Formula & Space group & Theory & Remark & ΔE$_{f}$ [eV atom⁻¹] & measured \\
\hline
MgZr2Pt & P4mm & PBEsol & - & -0.5 & - \\
monoclinic Na$_{3}$BiO$_{4}$ & P2/c & r²SCAN+D3(BJ) & doubtful: it includes the strain energy of another functional's geometry & -1.6 & formation enthalpy -291 kcal/mol (298 K) \\